Simulation summary

We ran HSE06 on a (1 1 0)-oriented surface of V2Cr2GaSe8 in Imm2, no. 44 (film 10.1 angstroms in thickness) and found that its magnetization M is 0.7 Bohr magnetons per atom.
When a neutral Ni-on-Hf antisite in Hf2PdNi3Al2 in P-4m2, no. 115 (32-atom cell, μi = μi(pure element)) is calculated with HSE06 (remark: doubtful: it includes the strain energy of another functional's geometry), the defect formation energy is 1.8 eV.